Relaxed structures from a DFT study of an O vacancy near the interface of La-doped HfO2/SiO2 on Si(001)

They can include metastable forms and reference structures, such as a clean host or a free molecule. Learned potentials proposed many of the starting structures, and made any amorphous part.

A reaction's end (H6Hf29La4O127Si122), relaxed in r2SCAN:
288
Lattice="10.8885 0 0 0 10.8885 0 -0.2157 0.2866 38.3443" pbc="T T T"
Si 7.341 1.497 0.138
Si 6.413 6.603 0.317
Si 3.557 9.475 0.284
Si 9.241 3.97 0.452
Si 4.285 4.35 0.513
Si 1.643 7.014 0.465
Si 9.937 10.033 0.5
Si 0.671 0.961 0.594
Si 5.521 2.627 1.49
Si 5.311 8.326 1.518
Si 8.003 5.51 1.691
Si 10.87 8.209 1.652
Si 2.492 0.043 1.755
Si 8.239 0.092 1.791
Si 10.746 2.784 1.808
Si 2.771 5.527 1.861
Si 4.022 1.422 2.927
Si 6.714 4.062 3.029
Si 9.428 6.881 2.982
Si 6.716 9.602 2.954
Si 1.301 4.149 3.074
Si 4.075 6.989 3.106
Si 9.429 1.492 3.238
Si 1.248 9.543 3.157
Si 5.347 0.064 4.341
Si 2.683 2.771 4.376
Si 5.39 5.506 4.384
Si 10.789 5.526 4.381
Si 8.07 8.238 4.352
Si 10.802 0.062 4.489
Si 8.035 2.824 4.517
Si 2.653 8.24 4.489
Si 3.998 4.166 5.745
Si 1.319 1.426 5.788
Si 6.666 1.414 5.786
Si 9.448 4.189 5.795
Si 1.26 6.861 5.783
Si 6.755 6.859 5.755
Si 4.021 9.623 5.784
Si 9.408 9.583 5.772
Si 8.057 0.056 7.123
Si 5.328 2.804 7.134
Si 10.811 2.801 7.12
Si 2.628 5.497 7.123
Si 5.375 8.227 7.111
Si 10.79 8.242 7.13
Si 2.663 0.071 7.162
Si 8.1 5.535 7.163
Si 9.426 1.43 8.469
Si 3.986 1.453 8.52
Si 1.272 4.152 8.493
Si 6.712 4.154 8.492
Si 3.996 6.87 8.472
Si 9.452 6.901 8.516
Si 1.275 9.593 8.503
Si 6.716 9.593 8.492
Si 5.376 0.092 9.844
Si 10.81 0.104 9.841
Si 8.044 2.761 9.85
Si 10.819 5.53 9.846
Si 2.599 2.789 9.867
Si 5.35 5.519 9.852
Si 2.637 8.21 9.856
Si 8.076 8.252 9.859
Si 9.44 4.137 11.136
Si 3.974 4.14 11.195
Si 6.72 6.882 11.213
Si 4.013 9.614 11.164
Si 9.43 9.65 11.181
Si 6.678 1.435 11.286
Si 1.251 1.453 11.265
Si 1.293 6.845 11.255
Si 8.08 5.443 12.496
Si 5.367 8.289 12.544
Si 10.793 8.289 12.503
Si 2.683 10.96 12.547
Si 5.236 2.788 12.635
Si 10.741 2.852 12.595
Si 2.646 5.426 12.624
Si 8.103 10.981 12.611
Si 9.457 6.841 13.77
Si 6.668 4.159 13.898
Si 4.028 6.882 13.858
Si 1.281 9.643 13.862
Si 9.397 1.516 14.001
Si 6.734 9.621 13.962
Si 3.875 1.424 14.096
Si 1.26 4.072 14.066
Si 0.283 0.47 15.092
Si 0.2 5.863 15.149
Si 7.905 7.927 15.113
Si 2.468 8.056 15.121
Si 5.605 5.792 15.204
Si 5.583 0.309 15.3
Si 7.736 2.632 15.32
Si 1.95 2.184 15.41
O 1.331 6.969 15.573
O 6.769 6.878 15.671
O 6.667 1.457 15.764
H 4.996 5.219 16.431
O 8.824 8.406 16.383
H 10.762 10.858 16.421
O 3.188 8.573 16.491
O 10.438 5.466 16.584
O 8.17 3.447 16.671
O 5.012 10.502 16.666
O 1.994 2.374 17.077
Si 3.751 9.792 17.382
O 2.555 10.826 17.617
Si 8.848 8.341 17.985
Si 8.081 3.966 18.2
Si 10.46 5.658 18.17
Si 1.865 1.249 18.276
O 7.157 5.296 18.378
O 7.369 7.984 18.52
O 9.387 9.758 18.493
O 0.311 0.857 18.593
O 9.811 7.127 18.582
O 9.558 4.427 18.706
O 1.035 5.669 18.835
O 4.229 9.219 18.814
O 7.492 2.757 19.078
O 5.113 6.766 19.073
Si 6.723 6.637 19.185
Si 10.282 10.718 19.452
O 2.567 1.639 19.675
Si 4.221 7.912 19.785
O 5.703 0.931 19.959
O 3.22 4.745 20.008
Si 2.043 5.822 20.099
O 2.743 7.3 20.075
Si 6.525 2.273 20.281
O 0.347 9.638 20.25
O 9.361 0.619 20.483
O 5.559 3.565 20.596
O 7.174 6.659 20.742
O 2.87 9.954 21.007
O 5.08 8.504 21.059
Hf 4.744 10.652 21.239
O 0.657 3.127 21.251
Si 4.076 4.057 21.255
O 1.089 5.68 21.445
O 9.504 5.003 21.525
La 9.948 7.415 21.475
Si 1.373 9.838 21.53
Hf 2.211 1.98 21.615
O 7.414 2.111 21.643
O 8.457 9.201 21.611
Si 0.052 4.421 21.96
Hf 8.334 0.297 22.142
O 4.713 5.319 22.147
O 1.046 0.364 22.282
La 7.258 4.63 22.344
Hf 6.801 8.284 22.308
O 3.927 1.061 22.466
O 0.98 8.625 22.474
O 6.318 10.392 22.487
O 7.889 6.797 23.084
O -0.03 4.13 23.544
O 9.591 0.578 23.578
H 3.064 4.257 23.704
O 2.7 7.045 23.705
O 10.252 7.308 23.748
O 1.986 2.117 23.839
Hf 4.46 6.309 23.895
O 5.406 8.02 23.85
O 5.568 2.505 24.111
O 7.661 9.08 24.335
Hf 0.502 0.829 24.411
H 3.078 4.402 24.443
O 6.262 5.132 24.405
Hf 3.85 1.637 24.54
Hf 1.123 7.909 24.481
Hf 8.675 7.406 24.935
O 1.335 9.965 24.984
O 4.242 10.62 24.977
Hf 5.96 9.614 25.273
O 0.887 5.987 25.395
Hf -0.132 4.272 25.507
O 9.044 5.447 25.603
O 10.504 2.124 25.734
Hf 6.103 3.625 25.699
O 4.195 5.883 25.855
O 9.92 8.389 26.208
O 4.36 2.747 26.343
O 7.787 2.828 26.268
O 2.222 7.942 26.338
O 2.343 1.01 26.371
Hf 2.873 9.851 26.546
O 4.83 8.617 26.602
O 6.714 10.816 26.668
O 1.563 3.996 26.825
Hf 2.34 5.951 26.801
O 7.465 7.405 26.809
O 6.404 4.995 27.306
Hf 5.436 6.8 27.337
Hf 9.221 1.936 27.39
O 9.893 4.046 27.537
Hf 8.365 5.461 27.564
O 9.735 10.87 27.741
Hf 3.308 1.993 27.89
Hf 9.057 8.79 27.951
O 4.124 10.857 27.987
O 3.837 5.905 28.29
O 1.094 6.12 28.415
O 1.739 9.642 28.369
Hf 6.22 0.309 28.547
O 9.28 6.824 28.701
O -0.069 2.092 28.776
Hf 0.715 4.022 28.794
O 7.658 1.786 28.912
O 7.472 9.579 29.048
O 5.084 2.088 29.113
O 2.559 3.39 29.198
Hf 0.363 11.029 29.244
O 5.804 7.197 29.287
O 8.065 4.649 29.445
O 10.363 9.131 29.493
O 2.291 0.919 29.568
Hf 1.149 7.726 29.698
O 3.215 8.008 29.765
Hf 3.288 10.027 29.942
Hf 6.736 3.283 30.142
Hf 4.145 6.154 30.232
O 5.3 10.191 30.161
O 5.144 4.427 30.526
O -0.015 4.623 30.647
Hf 6.488 8.591 30.621
Hf 9.12 5.875 30.832
O 2.197 5.806 30.855
O 8.12 7.578 30.924
O -0.135 7.137 31.051
O 1.514 9.288 31.144
O -0.087 0.529 31.224
La 3.613 2.331 31.192
O 6.158 2.01 31.67
O 5.108 7.429 31.737
O 1.206 2.895 31.769
Si 1.364 4.681 31.8
O 3.386 10.882 31.849
O 7.888 4.277 31.862
La 9.758 8.943 32.015
Si 0.073 1.798 32.224
O 9.465 2.353 32.333
O 2.97 4.308 32.543
O 7.265 9.576 32.46
O 9.286 6.549 32.951
Hf 2.3 9.704 33.039
Si 8.503 3.403 33.091
O 0.679 5.223 33.154
Si 6.061 1.971 33.293
Si 4.627 7.44 33.302
O 3.093 7.933 33.334
O 4.843 3.039 33.619
O 0.554 1.337 33.724
O 5.793 0.463 33.81
Si 3.993 4.454 33.788
O 4.8 5.873 33.756
O 7.402 2.572 33.938
Si 10.175 5.613 33.888
O 0.315 9.725 33.861
Si 6.487 9.856 33.865
O 5.493 8.573 34.086
O 9.343 4.241 34.164
O 3.068 10.662 34.604
Si 0.063 11.07 34.784
O 3.267 4.436 35.202
O 7.408 9.871 35.213
O 9.438 0.517 35.259
O 10.545 6.204 35.338
Si 2.634 0.39 36.008
O 2.755 2.008 36.028
O 1.016 10.97 36.089
Si 8.252 10.807 36.233
Si 2.502 3.569 36.316
O 0.954 4.056 36.318
Si 0.107 5.404 36.666
O 7.259 0.973 37.014
O 3.494 10.622 37.229
H 6.831 7.411 37.423
O 9.043 9.948 37.365
O 9.691 4.983 37.505
O 0.978 6.458 37.501
H 0.795 1.804 37.62
O 3.145 3.93 37.733
O 8.018 3.116 38.192
O 5.08 5.754 38.193
O 2.41 8.474 38.229

A reaction's end (H6Hf29La4O127Si122), relaxed in r2SCAN:
288
Lattice="10.8885 0 0 0 10.8885 0 -0.2157 0.2866 38.3443" pbc="T T T"
Si 7.331 1.492 0.142
Si 6.406 6.597 0.317
Si 3.548 9.469 0.284
Si 9.233 3.964 0.454
Si 4.279 4.343 0.513
Si 1.636 7.008 0.469
Si 9.928 10.027 0.502
Si 0.663 0.954 0.596
Si 5.513 2.621 1.492
Si 5.305 8.32 1.517
Si 7.995 5.505 1.692
Si 10.862 8.203 1.653
Si 2.485 0.037 1.756
Si 8.231 0.087 1.794
Si 10.739 2.778 1.809
Si 2.764 5.52 1.862
Si 4.014 1.415 2.928
Si 6.707 4.056 3.03
Si 9.421 6.874 2.984
Si 6.709 9.596 2.956
Si 1.294 4.142 3.075
Si 4.07 6.982 3.106
Si 9.422 1.486 3.239
Si 1.241 9.536 3.158
Si 5.34 0.058 4.342
Si 2.676 2.764 4.377
Si 5.384 5.5 4.384
Si 10.782 5.52 4.382
Si 8.063 8.232 4.354
Si 10.796 0.055 4.488
Si 8.028 2.818 4.518
Si 2.647 8.233 4.487
Si 3.991 4.16 5.745
Si 1.312 1.418 5.788
Si 6.66 1.408 5.786
Si 9.441 4.182 5.796
Si 1.254 6.855 5.783
Si 6.749 6.852 5.756
Si 4.013 9.616 5.784
Si 9.402 9.577 5.773
Si 5.322 2.798 7.134
Si 10.803 2.792 7.12
Si 2.622 5.491 7.122
Si 5.367 8.22 7.11
Si 10.785 8.236 7.129
Si 8.052 10.939 7.123
Si 2.655 0.063 7.163
Si 8.093 5.528 7.164
Si 3.98 1.445 8.517
Si 9.419 1.422 8.472
Si 1.265 4.145 8.489
Si 6.706 4.147 8.494
Si 3.991 6.863 8.473
Si 9.447 6.894 8.514
Si 1.268 9.586 8.506
Si 6.71 9.586 8.489
Si 5.371 0.086 9.838
Si 10.8 0.094 9.846
Si 10.812 5.521 9.842
Si 2.593 2.783 9.861
Si 8.037 2.755 9.853
Si 5.346 5.514 9.855
Si 2.631 8.202 9.857
Si 8.07 8.246 9.856
Si 9.433 4.134 11.137
Si 3.968 4.131 11.19
Si 6.72 6.878 11.215
Si 4.014 9.607 11.158
Si 9.418 9.64 11.186
Si 6.668 1.426 11.286
Si 1.244 1.45 11.26
Si 1.286 6.832 11.252
Si 8.078 5.441 12.505
Si 5.369 8.286 12.544
Si 10.782 8.269 12.499
Si 2.683 10.957 12.532
Si 5.228 2.783 12.633
Si 10.732 2.846 12.593
Si 2.639 5.412 12.62
Si 8.087 10.972 12.616
Si 9.456 6.831 13.792
Si 4.03 6.869 13.841
Si 1.279 9.634 13.829
Si 6.662 4.153 13.899
Si 9.384 1.511 13.995
Si 6.722 9.618 13.983
Si 3.865 1.419 14.089
Si 1.253 4.061 14.067
Si 0.268 0.443 15.063
Si 7.902 7.925 15.13
Si 2.473 8.057 15.086
Si 5.601 5.788 15.203
Si 0.213 5.856 15.165
Si 5.565 0.318 15.314
Si 7.731 2.632 15.326
Si 1.929 2.159 15.402
O 1.342 6.973 15.552
O 6.767 6.869 15.676
O 6.658 1.462 15.771
H 4.989 5.219 16.431
O 8.818 8.401 16.407
O 3.206 8.58 16.442
H 10.739 10.793 16.372
O 10.513 5.464 16.628
O 8.167 3.457 16.672
O 4.966 10.552 16.687
O 1.957 2.333 17.068
Si 3.717 9.789 17.374
O 2.482 10.775 17.625
Si 8.824 8.308 18.008
Si 8.11 3.951 18.212
Si 10.49 5.652 18.214
Si 1.752 1.197 18.251
O 7.167 5.263 18.434
O 0.173 0.828 18.459
O 7.341 7.937 18.511
O 9.806 7.11 18.604
O 9.327 9.71 18.581
O 9.59 4.404 18.706
O 4.214 9.18 18.779
O 1.042 5.69 18.938
O 7.563 2.713 19.083
Si 6.723 6.609 19.23
O 5.109 6.736 19.154
Si 10.25 10.726 19.449
O 2.329 1.546 19.696
Si 4.242 7.939 19.817
O 5.712 1.024 20.063
O 3.192 4.731 20.143
Si 2.049 5.853 20.205
O 2.776 7.31 20.155
O 0.391 9.711 20.243
Si 6.619 2.325 20.332
O 9.374 0.643 20.507
O 5.769 3.709 20.644
H 3.905 2.639 20.818
O 7.194 6.686 20.778
O 2.935 9.962 21.023
O 5.134 8.573 21.052
Si 4.221 4.081 21.239
O 0.659 3.197 21.274
Hf 4.767 10.717 21.331
O 9.526 5.095 21.445
O 1.099 5.732 21.549
La 9.984 7.485 21.474
Si 1.424 9.905 21.52
Hf 2.232 2.076 21.643
O 8.467 9.242 21.614
O 7.487 2.148 21.704
Si 0.024 4.474 21.976
Hf 8.371 0.318 22.178
O 4.824 5.305 22.187
O 1.121 0.432 22.284
Hf 6.83 8.311 22.318
H 3.153 3.738 22.411
La 7.373 4.67 22.422
O 1.028 8.683 22.462
O 3.894 1.081 22.57
O 6.345 10.433 22.563
O 7.957 6.853 23.088
O 10.665 4.132 23.534
O 9.644 0.551 23.6
O 2.762 6.998 23.652
O 10.297 7.363 23.764
O 5.425 8.042 23.849
O 1.948 2.196 23.916
Hf 4.535 6.308 23.907
O 5.412 2.722 24.084
Hf 0.533 0.829 24.45
Hf 1.206 7.89 24.433
O 7.682 9.101 24.364
O 6.37 5.234 24.475
Hf 3.803 1.688 24.6
Hf 8.716 7.442 24.958
O 1.387 9.947 24.975
O 4.266 10.667 25.021
O 0.948 5.933 25.319
Hf 5.97 9.633 25.28
Hf -0.139 4.261 25.505
O 9.087 5.493 25.638
O 10.486 2.117 25.745
Hf 6.073 3.695 25.727
O 4.209 5.763 25.828
O 7.746 2.823 26.225
O 2.254 7.905 26.309
O 9.921 8.42 26.252
O 2.323 1.008 26.382
O 4.39 2.716 26.413
Hf 2.876 9.834 26.548
O 4.826 8.595 26.575
O 6.725 10.795 26.706
O 1.549 3.969 26.836
Hf 2.348 5.905 26.777
O 7.473 7.42 26.84
Hf 5.439 6.799 27.342
Hf 9.182 1.944 27.382
O 6.418 5.005 27.354
O 9.871 4.038 27.531
Hf 8.38 5.489 27.586
O 9.703 10.883 27.753
Hf 3.288 1.979 27.919
Hf 9.029 8.809 27.97
O 4.112 10.84 27.998
O 3.839 5.899 28.271
O 1.092 6.107 28.39
O 1.714 9.637 28.353
Hf 6.197 0.312 28.573
O 9.297 6.839 28.723
O -0.096 2.093 28.777
Hf 0.698 4.014 28.797
O 7.627 1.811 28.905
O 7.461 9.604 29.097
O 5.052 2.071 29.157
O 2.54 3.385 29.216
Hf 0.342 11.034 29.239
O 5.787 7.215 29.281
O 8.074 4.658 29.46
O 10.345 9.144 29.507
O 2.27 0.907 29.575
Hf 1.12 7.719 29.675
O 3.187 7.997 29.736
Hf 3.262 10.014 29.948
Hf 6.73 3.299 30.157
Hf 4.124 6.156 30.221
O 5.271 10.183 30.18
O 5.138 4.439 30.523
Hf 6.472 8.594 30.641
O -0.023 4.621 30.651
O 2.184 5.801 30.848
Hf 9.115 5.876 30.85
O 8.1 7.57 30.935
O -0.142 7.14 31.054
O 1.51 9.27 31.14
O -0.094 0.525 31.228
La 3.605 2.317 31.21
O 6.157 2.016 31.681
O 5.077 7.426 31.734
O 1.196 2.892 31.778
Si 1.358 4.677 31.799
O 7.876 4.277 31.875
O 3.363 10.875 31.856
La 9.746 8.948 32.01
Si 0.061 1.795 32.228
O 9.452 2.349 32.333
O 2.966 4.309 32.539
O 7.252 9.577 32.469
O 9.282 6.548 32.96
Hf 2.28 9.692 33.042
Si 8.496 3.399 33.099
O 0.677 5.224 33.154
Si 6.056 1.974 33.303
Si 4.607 7.435 33.304
O 3.072 7.922 33.344
O 4.835 3.039 33.625
O 0.536 1.334 33.73
O 5.781 0.464 33.817
Si 3.982 4.454 33.79
O 4.792 5.872 33.761
Si 10.174 5.61 33.893
O 0.298 9.722 33.861
Si 6.471 9.855 33.872
O 7.396 2.572 33.952
O 5.474 8.572 34.081
O 9.345 4.236 34.167
O 3.052 10.652 34.605
Si 0.047 11.065 34.787
O 3.249 4.433 35.199
O 7.388 9.865 35.221
O 9.421 0.509 35.261
O 10.544 6.2 35.343
Si 2.621 0.383 36.008
O 2.743 2.001 36.024
O 1.002 10.963 36.09
Si 8.237 10.8 36.239
Si 2.492 3.562 36.316
O 0.944 4.046 36.324
Si 0.099 5.397 36.671
O 7.246 0.968 37.019
O 3.482 10.616 37.228
H 6.824 7.404 37.423
O 9.032 9.942 37.368
O 9.68 4.978 37.505
O 0.972 6.45 37.507
H 0.788 1.796 37.622
O 3.143 3.921 37.73
O 8.01 3.11 38.193
O 5.074 5.747 38.193
O 2.402 8.468 38.23

A reaction's end (H4Hf29La4O127Si122), relaxed in r2SCAN:
286
Lattice="10.8885 0 0 0 10.8885 0 -0.2157 0.2866 38.3443" pbc="T T T"
Si 7.342 1.496 0.137
Si 6.413 6.6 0.314
Si 3.557 9.474 0.279
Si 9.243 3.968 0.451
Si 4.286 4.346 0.512
Si 1.643 7.012 0.463
Si 9.937 10.032 0.496
Si 0.672 0.96 0.592
Si 5.523 2.626 1.49
Si 5.313 8.325 1.514
Si 10.871 8.209 1.65
Si 8.004 5.51 1.688
Si 2.494 0.043 1.752
Si 8.241 0.092 1.79
Si 10.748 2.783 1.807
Si 2.772 5.526 1.859
Si 4.024 1.421 2.926
Si 6.717 4.062 3.028
Si 9.43 6.88 2.98
Si 6.718 9.601 2.953
Si 1.303 4.148 3.073
Si 4.077 6.988 3.104
Si 9.431 1.491 3.237
Si 1.25 9.543 3.155
Si 5.35 0.064 4.34
Si 2.686 2.772 4.376
Si 5.393 5.507 4.383
Si 10.792 5.527 4.38
Si 8.073 8.239 4.352
Si 10.806 0.062 4.488
Si 8.039 2.824 4.517
Si 2.656 8.24 4.487
Si 4.001 4.167 5.745
Si 1.323 1.427 5.788
Si 6.669 1.414 5.785
Si 9.452 4.19 5.795
Si 1.263 6.862 5.782
Si 6.758 6.86 5.755
Si 4.024 9.623 5.783
Si 9.411 9.584 5.772
Si 8.061 0.058 7.124
Si 5.332 2.805 7.134
Si 10.815 2.802 7.12
Si 2.632 5.498 7.123
Si 5.378 8.229 7.111
Si 10.795 8.243 7.13
Si 2.667 0.073 7.163
Si 8.104 5.536 7.163
Si 9.43 1.431 8.47
Si 3.991 1.454 8.521
Si 1.276 4.154 8.494
Si 6.717 4.155 8.493
Si 4.001 6.871 8.473
Si 9.456 6.902 8.517
Si 1.28 9.595 8.503
Si 6.72 9.595 8.493
Si 5.381 0.095 9.845
Si 10.815 0.105 9.842
Si 10.824 5.532 9.848
Si 2.605 2.792 9.868
Si 8.05 2.764 9.852
Si 5.356 5.521 9.853
Si 2.642 8.213 9.858
Si 8.081 8.254 9.86
Si 9.445 4.14 11.139
Si 3.981 4.142 11.197
Si 6.726 6.885 11.215
Si 4.019 9.617 11.166
Si 9.435 9.652 11.182
Si 6.683 1.438 11.288
Si 1.256 1.456 11.265
Si 1.298 6.847 11.257
Si 8.086 5.447 12.501
Si 5.375 8.292 12.546
Si 10.797 8.291 12.505
Si 2.688 10.964 12.548
Si 8.11 0.096 12.613
Si 5.243 2.792 12.639
Si 10.747 2.854 12.596
Si 2.653 5.429 12.625
Si 9.463 6.845 13.776
Si 6.676 4.164 13.905
Si 4.036 6.885 13.86
Si 1.286 9.647 13.861
Si 9.403 1.52 14.004
Si 6.743 9.623 13.965
Si 3.881 1.428 14.098
Si 1.268 4.074 14.067
Si 0.289 0.473 15.096
Si 7.913 7.932 15.123
Si 2.473 8.061 15.119
Si 5.612 5.798 15.21
Si 0.209 5.864 15.15
Si 5.59 0.313 15.299
Si 7.744 2.636 15.327
Si 1.956 2.187 15.415
O 1.339 6.973 15.572
O 6.776 6.884 15.678
O 6.673 1.461 15.764
H 5.002 5.226 16.436
O 8.831 8.411 16.395
H 10.769 10.859 16.425
O 3.19 8.584 16.488
O 10.454 5.466 16.588
O 8.176 3.444 16.683
O 5.02 10.507 16.665
O 1.997 2.38 17.082
Si 3.758 9.798 17.38
O 2.567 10.836 17.624
Si 8.863 8.338 17.997
Si 8.095 3.967 18.212
Si 10.48 5.656 18.175
Si 1.872 1.256 18.283
O 7.171 5.297 18.386
O 7.387 7.981 18.535
O 9.405 9.752 18.514
O 0.32 0.855 18.599
O 9.832 7.125 18.587
O 9.576 4.426 18.708
O 1.057 5.664 18.837
O 4.238 9.22 18.807
O 7.51 2.764 19.099
O 5.121 6.769 19.071
Si 6.73 6.635 19.194
Si 10.296 10.721 19.469
O 2.568 1.651 19.684
Si 4.231 7.919 19.782
O 5.718 0.942 19.972
O 3.24 4.756 20.044
Si 2.056 5.826 20.11
O 2.754 7.305 20.08
Si 6.542 2.281 20.302
O 0.359 9.651 20.282
O 9.377 0.628 20.496
O 5.576 3.57 20.623
O 7.167 6.656 20.753
O 2.89 9.959 21.001
O 5.096 8.514 21.051
Hf 4.759 10.659 21.246
O 0.657 3.131 21.258
Si 4.083 4.04 21.287
O 1.085 5.687 21.444
O 9.502 5.014 21.51
La 9.961 7.423 21.477
Hf 2.219 2 21.623
O 8.466 9.209 21.612
Si 1.402 9.839 21.55
O 7.431 2.112 21.665
Si 0.046 4.429 21.957
Hf 8.358 0.3 22.157
O 4.719 5.282 22.203
O 1.093 0.36 22.322
Hf 6.811 8.291 22.306
La 7.27 4.629 22.373
O 3.932 1.06 22.475
O 1.034 8.605 22.479
O 6.332 10.402 22.499
O 7.907 6.809 23.075
O -0.062 4.139 23.539
O 9.627 0.565 23.588
O 2.683 6.929 23.73
O 10.256 7.323 23.749
O 5.383 8.041 23.829
O 2.003 2.174 23.857
Hf 4.488 6.309 23.911
O 5.515 2.636 24.07
O 7.653 9.07 24.339
Hf 0.535 0.834 24.433
O 6.319 5.2 24.442
Hf 3.858 1.666 24.524
Hf 1.136 7.884 24.479
Hf 8.675 7.399 24.938
O 1.346 9.943 24.98
O 4.25 10.646 24.987
Hf 5.955 9.616 25.269
O 0.852 5.985 25.419
Hf 10.742 4.262 25.503
O 9.035 5.444 25.607
O 10.488 2.119 25.731
Hf 6.08 3.671 25.713
O 4.204 5.768 25.84
O 7.753 2.821 26.248
O 9.912 8.389 26.212
O 4.374 2.708 26.349
O 2.249 7.915 26.325
O 2.301 0.999 26.367
Hf 2.863 9.841 26.537
O 4.827 8.59 26.574
O 6.714 10.8 26.674
O 1.553 3.971 26.818
Hf 2.343 5.912 26.777
O 7.467 7.402 26.822
O 6.408 4.991 27.341
Hf 5.433 6.788 27.338
Hf 9.195 1.935 27.377
O 9.878 4.038 27.532
Hf 8.371 5.47 27.573
O 9.715 10.87 27.733
Hf 3.284 1.979 27.879
Hf 9.04 8.794 27.946
O 4.11 10.845 27.974
O 3.832 5.904 28.277
O 1.102 6.1 28.404
O 1.72 9.632 28.353
Hf 6.202 0.309 28.546
O 9.295 6.828 28.702
O -0.09 2.087 28.768
Hf 0.703 4.013 28.791
O 7.639 1.793 28.903
O 5.063 2.078 29.116
O 7.463 9.587 29.057
O 2.548 3.38 29.189
Hf 0.347 11.028 29.231
O 5.795 7.203 29.277
O 8.068 4.652 29.451
O 10.349 9.134 29.488
O 2.276 0.908 29.557
Hf 1.13 7.72 29.672
O 3.195 7.999 29.748
Hf 3.27 10.017 29.935
Hf 6.728 3.288 30.139
Hf 4.131 6.154 30.224
O 5.281 10.183 30.154
O 5.134 4.429 30.518
O -0.022 4.618 30.643
Hf 6.481 8.593 30.62
Hf 9.117 5.872 30.837
O 2.196 5.787 30.854
O 8.111 7.572 30.918
O -0.136 7.135 31.044
O 1.507 9.278 31.133
O -0.098 0.522 31.216
La 3.607 2.324 31.183
O 6.154 2.008 31.663
O 5.093 7.43 31.726
O 1.199 2.885 31.756
Si 1.358 4.668 31.797
O 3.372 10.877 31.84
O 7.877 4.274 31.864
La 9.754 8.943 32.003
Si 0.064 1.791 32.216
O 9.461 2.355 32.326
O 2.957 4.291 32.55
O 7.259 9.573 32.456
O 9.283 6.547 32.949
Hf 2.29 9.698 33.031
Si 8.495 3.398 33.089
O 0.669 5.209 33.15
Si 6.056 1.965 33.286
Si 4.618 7.435 33.294
O 3.085 7.928 33.33
O 4.841 3.034 33.613
O 0.545 1.331 33.716
O 4.793 5.868 33.742
O 5.783 0.457 33.801
Si 3.989 4.447 33.785
O 7.399 2.56 33.934
Si 10.169 5.607 33.887
O 0.307 9.721 33.855
Si 6.48 9.852 33.861
O 5.487 8.566 34.078
O 9.331 4.239 34.165
O 3.059 10.656 34.596
Si 0.056 11.066 34.778
O 3.279 4.434 35.207
O 7.398 9.87 35.211
O 9.431 0.512 35.253
O 10.544 6.2 35.335
Si 2.629 0.386 36
O 2.752 2.005 36.02
O 1.01 10.969 36.082
Si 8.246 10.805 36.23
Si 2.505 3.565 36.315
O 0.958 4.055 36.312
Si 0.109 5.401 36.663
O 7.256 0.972 37.013
O 3.489 10.62 37.222
H 6.83 7.407 37.42
O 9.04 9.948 37.362
O 9.695 4.978 37.503
O 0.979 6.458 37.498
H 0.797 1.802 37.618
O 3.144 3.921 37.735
O 8.02 3.115 38.19
O 5.08 5.751 38.191
O 2.411 8.472 38.227
